When AlCuLa$_2$S$_5$ in No. 36 is calculated with HSE, the electronic part of the relative permittivity (ε$_{el}$) is 6.72, the refractive index is 2.59, the Δn is 0.027, the normal-incidence reflectance below the band gap is 0.196 and the electronic polarisability is 29.9 Å³ per formula unit.

We ran HSE on Mo$_4$Y$_2$O$_{15}$ in No. 14 and found that its electronic part of the relative permittivity (ε$_{el}$) is 3.26, its refractive index is 1.81, its Δn is 0.048, its normal-incidence reflectance below the band gap is 0.083 and its electronic polarisability is 34.3 Å³ per formula unit.

We ran r2SCAN+U and HSE06 on Mn$_2$O$_4$B in No. 14 and found that its electronic part of the relative permittivity (ε$_{el}$) is 4.07, its ionic dielectric constant ε$_{ion}$ is 6.74, its refractive index is 2.02, its Δn is 0.190, its normal-incidence reflectance below the band gap is 0.114 and its electronic polarisability is 8.71 Å³ per formula unit.

When In4Se3 in Pnnm is calculated with r2SCAN and r2SCAN+rVV10, the electronic part of the relative permittivity (ε$_{el}$) is 13.0, the ionic dielectric constant ε$_{ion}$ is 14.3, the refractive index is 3.60, the Δn is 0.626, the normal-incidence reflectance below the band gap is 0.320 and the electronic polarisability is 37.0 Å³ per formula unit.

We ran r2SCAN and r2SCAN+rVV10 on C$_6$H$_{16}$Cl$_2$N$_2$O$_3$ in No. 4 and found that its electronic part of the relative permittivity (ε$_{el}$) is 2.63, its ionic dielectric constant ε$_{ion}$ is 2.10, its refractive index is 1.62, its Δn is 0.056, its normal-incidence reflectance below the band gap is 0.056 and its electronic polarisability is 20.6 Å³ per formula unit.

We ran HSE on BaSeF$_6$ in No. 166 and found that its electronic part of the relative permittivity (ε$_{el}$) is 2.65, its refractive index is 1.63, its Δn is 0.054, its normal-incidence reflectance below the band gap is 0.057 and its electronic polarisability is 10.1 Å³ per formula unit.

When barium tetrafluoroborate (Ba(BF$_4$)$_2$) in No. 166 is calculated with HSE, the electronic part of the relative permittivity (ε$_{el}$) is 1.96, the refractive index is 1.40, the Δn is 0.015, the normal-incidence reflectance below the band gap is 0.028 and the electronic polarisability is 8.10 Å³ per formula unit.

When arsenopyrite-type RuSbS is calculated with HSE, the electronic part of the relative permittivity (ε$_{el}$) is 16.0, the refractive index is 4.00, the Δn is 0.153, the normal-incidence reflectance below the band gap is 0.360 and the electronic polarisability is 11.0 Å³ per formula unit.

We ran HSE on NiCs$_3$F$_7$ in No. 127 and found that its electronic part of the relative permittivity (ε$_{el}$) is 2.46, its refractive index is 1.57, its Δn is 0.019, its normal-incidence reflectance below the band gap is 0.049 and its electronic polarisability is 16.6 Å³ per formula unit.

When Pt$_3$CoO$_6$ in No. 65 is calculated with r2SCAN+U and PBEsol+U, the electronic part of the relative permittivity (ε$_{el}$) is 13.4, the ionic dielectric constant ε$_{ion}$ is 3.71, the refractive index is 3.66, the Δn is 1.023, the normal-incidence reflectance below the band gap is 0.326 and the electronic polarisability is 21.5 Å³ per formula unit.

When barium hexafluoroplatinate (BaPtF$_6$) in No. 166 is calculated with HSE, the electronic part of the relative permittivity (ε$_{el}$) is 2.58, the refractive index is 1.61, the Δn is 0.072, the normal-incidence reflectance below the band gap is 0.054 and the electronic polarisability is 9.67 Å³ per formula unit.

We ran r2SCAN+U and HSE06 on titanium(III) sulfate (Ti$_2$(SO$_4$)$_3$) in No. 2 and found that its electronic part of the relative permittivity (ε$_{el}$) is 2.72, its ionic dielectric constant ε$_{ion}$ is 4.66, its refractive index is 1.65, its Δn is 0.027, its normal-incidence reflectance below the band gap is 0.060 and its electronic polarisability is 20.2 Å³ per formula unit.

When NbCu$_2$NaS$_4$ in No. 40 is calculated with HSE, the electronic part of the relative permittivity (ε$_{el}$) is 4.45, the refractive index is 2.11, the Δn is 0.257, the normal-incidence reflectance below the band gap is 0.127 and the electronic polarisability is 24.4 Å³ per formula unit.

When Ti$_2$ZrPb$_3$O$_9$ in No. 25 is calculated with r²SCAN, the electronic part of the relative permittivity (ε$_{el}$) is 5.84, the ionic dielectric constant ε$_{ion}$ is 78.2, the refractive index is 2.42, the Δn is 0.069, the normal-incidence reflectance below the band gap is 0.172 and the electronic polarisability is 30.1 Å³ per formula unit.

We ran r2SCAN and r2SCAN+rVV10 on AuAsS in Pca21 and found that its electronic part of the relative permittivity (ε$_{el}$) is 14.2, its ionic dielectric constant ε$_{ion}$ is 1.98, its refractive index is 3.77, its Δn is 1.328, its normal-incidence reflectance below the band gap is 0.337 and its electronic polarisability is 12.8 Å³ per formula unit.

We ran HSE on MgRbBO$_3$ in No. 198 and found that its electronic part of the relative permittivity (ε$_{el}$) is 2.42, its refractive index is 1.56, its Δn is 0.000, its normal-incidence reflectance below the band gap is 0.047 and its electronic polarisability is 6.40 Å³ per formula unit.

When TaLiSiO$_5$ in No. 15 is calculated with r²SCAN (remark: has imaginary modes), the electronic part of the relative permittivity (ε$_{el}$) is 3.48, the refractive index is 1.87, the Δn is 0.145, the normal-incidence reflectance below the band gap is 0.091, the electronic polarisability is 10.3 Å³ per formula unit and the highest polar LO phonon frequency is 1075 1/cm.

We ran HSE on 2H-silver cobalt oxide and found that its electronic part of the relative permittivity (ε$_{el}$) is 7.15, its refractive index is 2.67, its Δn is 0.205, its normal-incidence reflectance below the band gap is 0.207 and its electronic polarisability is 7.00 Å³ per formula unit.

When BiRbCs$_2$F$_6$ in No. 225 is calculated with HSE, the electronic part of the relative permittivity (ε$_{el}$) is 2.21, the refractive index is 1.49, the Δn is 0.000, the normal-incidence reflectance below the band gap is 0.038 and the electronic polarisability is 16.2 Å³ per formula unit.

When SnCdNa$_2$S$_4$ in No. 82 is calculated with r2SCAN and r2SCAN+rVV10, the electronic part of the relative permittivity (ε$_{el}$) is 4.24, the ionic dielectric constant ε$_{ion}$ is 3.33, the refractive index is 2.06, the Δn is 0.004, the normal-incidence reflectance below the band gap is 0.120 and the electronic polarisability is 25.7 Å³ per formula unit.

We ran r2SCAN and r2SCAN+rVV10 on Pb$_2$RbBr$_5$ in No. 140 and found that its electronic part of the relative permittivity (ε$_{el}$) is 4.54, its ionic dielectric constant ε$_{ion}$ is 24.8, its refractive index is 2.13, its Δn is 0.257, its normal-incidence reflectance below the band gap is 0.130 and its electronic polarisability is 32.8 Å³ per formula unit.

We ran HSE on Cs4U3Si4O17 in Cm and found that its electronic part of the relative permittivity (ε$_{el}$) is 3.02, its refractive index is 1.74, its Δn is 0.118, its normal-incidence reflectance below the band gap is 0.073 and its electronic polarisability is 48.3 Å³ per formula unit.

When Ta$_2$AgLaO$_7$ in No. 119 is calculated with HSE, the electronic part of the relative permittivity (ε$_{el}$) is 3.99, the refractive index is 2.00, the Δn is 0.027, the normal-incidence reflectance below the band gap is 0.111 and the electronic polarisability is 19.3 Å³ per formula unit.

We ran HSE on K4CdAs2 in R-3m and found that its electronic part of the relative permittivity (ε$_{el}$) is 4.63, its refractive index is 2.15, its Δn is 0.376, its normal-incidence reflectance below the band gap is 0.134 and its electronic polarisability is 34.4 Å³ per formula unit.

When lithium scandium tetrafluoride (LiScF$_4$) in No. 88 is calculated with r²SCAN, the electronic part of the relative permittivity (ε$_{el}$) is 2.44, the ionic dielectric constant ε$_{ion}$ is 7.43, the refractive index is 1.56, the Δn is 0.030, the normal-incidence reflectance below the band gap is 0.048 and the electronic polarisability is 4.80 Å³ per formula unit.

When TiSrN$_2$ in No. 129 is calculated with HSE, the electronic part of the relative permittivity (ε$_{el}$) is 6.43, the refractive index is 2.54, the Δn is 0.072, the normal-incidence reflectance below the band gap is 0.189 and the electronic polarisability is 8.92 Å³ per formula unit.

We ran r2SCAN+U and HSE06 on Cu$_2$CoAs$_2$O$_8$ in No. 2 and found that its electronic part of the relative permittivity (ε$_{el}$) is 3.57, its ionic dielectric constant ε$_{ion}$ is 5.67, its refractive index is 1.89, its Δn is 0.144, its normal-incidence reflectance below the band gap is 0.095 and its electronic polarisability is 17.0 Å³ per formula unit.

We ran r²SCAN on ScY$_7$O$_{12}$ in No. 15 and found that its electronic part of the relative permittivity (ε$_{el}$) is 3.82, its ionic dielectric constant ε$_{ion}$ is 9.71, its refractive index is 1.95, its Δn is 0.004, its normal-incidence reflectance below the band gap is 0.104 and its electronic polarisability is 33.6 Å³ per formula unit.

We ran r²SCAN on WMg$_2$CaN$_4$ in No. 31 and found that its electronic part of the relative permittivity (ε$_{el}$) is 4.64, its ionic dielectric constant ε$_{ion}$ is 4.76, its refractive index is 2.15, its Δn is 0.055, its normal-incidence reflectance below the band gap is 0.134 and its electronic polarisability is 14.7 Å³ per formula unit.

When Mg2Al2S5 in P-3m1 is calculated with r2SCAN and r2SCAN+rVV10, the electronic part of the relative permittivity (ε$_{el}$) is 4.58, the ionic dielectric constant ε$_{ion}$ is 4.03, the refractive index is 2.14, the Δn is 0.038, the normal-incidence reflectance below the band gap is 0.132 and the electronic polarisability is 23.2 Å³ per formula unit.

We ran HSE on RuYCa$_2$O$_6$ in No. 14 and found that its electronic part of the relative permittivity (ε$_{el}$) is 4.81, its refractive index is 2.19, its Δn is 0.047, its normal-incidence reflectance below the band gap is 0.140 and its electronic polarisability is 17.0 Å³ per formula unit.

We ran HSE on BiCa$_2$SbO$_6$ in No. 146 and found that its electronic part of the relative permittivity (ε$_{el}$) is 4.24, its refractive index is 2.06, its Δn is 0.012, its normal-incidence reflectance below the band gap is 0.120 and its electronic polarisability is 17.6 Å³ per formula unit.